DFT results

TbLuBr3 (C2/m, monoclinic), compare: mixture
functional: PBEsol
remark: 4f levels left out
PBEsol equilibrium volume: 28.49 Å³/atom
PBEsol formation energy: -1.471 eV atom⁻¹

(111)-oriented B-Ta2O5 surface (C2/c, monoclinic)
functional: r2SCAN
ionisation energy: 7.63 eV

LiAlSn2(BO3)4 (R-3, rhombohedral)
functional: r2SCAN
net magnetization: 0.00 Bohr magnetons per atom

KLiGdF5 (P2_1/c, monoclinic)
functional: HSE06
computed electronic band gap: 9.28 eV

NaLiZnTe2 (P3m1, trigonal)
functional: r2SCAN
compression modulus: 28 GPa

RbYTe4 (P4/nbm, tetragonal), elements: metals
functional: r2SCAN+rVV10
remark: another defect is cheaper
formation energy E_f of the most favorable swap defect between two different elements: 3.06 eV

BaMg3GeBiF (P-3m1)
functional: r2SCAN+rVV10
D_calc: 4.80 g/cm^3
cohesive energy Ec: 3.46 eV atom⁻¹

CuTcO4 (Pna21), (201) surface
functional: r2SCAN+U+rVV10
surface formation energy: 0.32 J/m²

Ni2B (Cmce), (310) surface, no spin
functional: r2SCAN
E_vac − EF: 4.89 eV

Mg7NiO8 (P4/mmm, tetragonal), face: (0 0 1)
functional: r2SCAN+U, with faces that a learned potential relaxed and DFT didn't
E_form of a 5 nm particle from MLFF-relaxed slabs not re-relaxed in DFT: -2.728 eV atom⁻¹

Mo5N6 (P6_322, hexagonal), no spin
functional: r2SCAN+rVV10
D_calc: 8.22 g/cm^3
cohesive energy Ec: 6.00 eV atom⁻¹
electronic density of states at the Fermi level N(EF): 0.05 per eV per atom

(10-14)-oriented SrPbTe2 surface (R-3m, rhombohedral)
functional: r2SCAN+rVV10
surface formation energy: 0.38 J/m²

Zn3BeS4 (P-43m, cubic)
functional: HSE06
computed Eg (direct): 4.08 eV

Rb2CaMgF6 (P4/mbm, tetragonal)
functional: r2SCAN
mean atomic volume: 15.4 Å³/atom

Mg20BeSe21 (P1, triclinic)
functional: HSEsol
computed electronic band gap: 3.57 eV

LiSr4BiTe3 (P6_3/mmc, hexagonal)
functional: HSE06
computed electronic band gap: 1.51 eV

YSc12Zr6Pt45 (R3m, rhombohedral)
functional: r2SCAN
remark: the magnetic order is undecided
net magnetization: 0.02 Bohr magnetons per atom

ThGeO4 (I41/amd), (100) surface
functional: r2SCAN
surface formation energy: 0.86 J/m²

V2CSe2 (P-3m1, trigonal)
functional: r2SCAN
shear modulus G: 35 GPa
modulus of elasticity in tension: 86 GPa

Mg2AsN3 (Cmc2_1, orthorhombic)
functional: r2SCAN
D_calc: 3.83 g/cm^3
cohesive energy Ec: 4.10 eV atom⁻¹

CsTi2O4F (Pna21)
functional: HSE06
net magnetization: 0.00 Bohr magnetons per atom

ZnAl2SiAs4 (I-42m, tetragonal)
functional: HSE06
mean atomic volume: 22.3 Å³/atom

Dy11Y5O24 (P1, triclinic)
functional: r2SCAN
remark: 4f moments left out
net magnetization: 0.00 Bohr magnetons per atom

Cd15Be4GaS20 (P1, triclinic)
functional: r2SCANh
computed electronic band gap: 0.86 eV